{"formula": "tetragonal SrTiO3", "sg": "I4/mcm", "case": "F substituting for O (6-fold site), 1 in 24", "xc": "r2SCAN meta-GGA", "lattice constant a [Å]": 5.520, "lattice constant c [Å]": 7.875, "mean distance from the doped site to its 2 nearest neighbours [Å]": 2.114, "change in volume per atom [%]": 0.676}
{"formula": "intermetallic CaAu₂In₂", "sg": "P1̄, triclinic", "case": "Tl at the In position (5-fold site), on 1 of 12 sublattice sites", "xc": "BEEF-vdW", "density of states within about 0.4 eV of the Fermi level [states/eV per atom]": 0.333}
{"formula": "Rh3In", "sg": "I4/mmm", "case": "Ni substituting for Rh (site 2 of 2), 16.7% Ni", "xc": "DFT-LDA", "remark": "doubtful: the smearing may have much effect on the result", "net spin moment of the cell [μB]": 0.000, "largest spin moment on one atom [μB]": 0.000}
{"formula": "Sr₂Bi₂O₂Se₃", "sg": "C2/m, monoclinic", "case": "(0 1 0)-oriented surface, film thickness 4.1 Å", "xc": "PET-OMAD-S (machine-learned potential)", "surface energy [J/m²]": 0.4}
{"formula": "RbAmO₂F₂", "sg": "R3̄m, rhombohedral", "case": "(112̄0)-oriented surface, film thickness 4.2 Å", "xc": "LDA+U", "largest spin moment on one atom [μB]": 3.383}
{"formula": "hcp hafnium", "case": "(0001)-oriented surface, film thickness 10.0 Å", "xc": "DFT (PBEsol)", "surface energy [J/m²]": 1.9}
{"formula": "ordered Ga₀.₈Al₀.₂Sb", "sg": "I4̄m2, tetragonal", "case": "Te at the Sb position (site 1 of 3), on 1 of 15 sublattice sites", "xc": "optPBE-vdW", "remark": "doubtful: it includes the strain energy of another functional's geometry", "substitution energy [eV]": 0.3}
{"formula": "Ge₂Bi₂S₅", "sg": "P3̄m1, trigonal", "case": "2D form, 2-layer-thick film", "xc": "DFT-LDA", "theoretical band gap [eV]": 0.6}
{"formula": "Sc₃AlO₆ (scandium aluminum oxide)", "sg": "C2/m, monoclinic", "case": "Ti at the Sc position (5-fold site), on 1 of 12 sublattice sites", "xc": "r2SCAN+D3(BJ)-ATM", "remark": "doubtful", "theoretical widest gap near the Fermi level [eV]": 2.478}
{"formula": "ordered GeS₀.₅Se₀.₅", "case": "2D form", "xc": "DFT (PBEsol)", "ionization potential [eV]": 4.4}
{"formula": "Sr₃GeN₃", "sg": "R3̄, rhombohedral", "xc": "DFT (PBEsol)", "remark": "doubtful: the gap is so narrow that the bands may be inverted", "hole mass (harmonic mean over directions) [m_e]": 0.994}
{"formula": "YAlN₂ (yttrium aluminum nitride)", "sg": "Pna2₁, orthorhombic", "case": "(0 1 0)-oriented surface, film thickness 10.5 Å", "xc": "mBEEF", "theoretical smallest direct gap [eV]": 2.407}
{"formula": "InGa₂Te₂Se", "sg": "Cm, monoclinic", "xc": "PBEsol+D3", "remark": "doubtful: it includes the strain energy of another functional's geometry", "formation energy [eV per atom]": -0.4}
{"formula": "Cd2HgSeTe2", "sg": "Cmc21", "case": "Bi substituting for Se, 1 in 6", "xc": "r2SCAN meta-GGA", "theoretical widest gap near the Fermi level [eV]": 0.244, "theoretical gap between filled and empty levels [eV]": 0.000}
{"formula": "chalcopyrite CuBSe₂", "case": "I at the Se position, on 1 of 16 sublattice sites", "xc": "DFT (PBEsol)", "remark": "doubtful", "theoretical widest gap near the Fermi level [eV]": 0.731}
{"formula": "La₆In₂Au₁₀Ag₃Ga₉", "sg": "P2, monoclinic", "case": "dopants far apart", "xc": "HSE06 hybrid DFT", "remark": "doubtful: it includes the strain energy of another functional's geometry", "interaction energy of the pair (negative for attraction) [eV]": 0.157}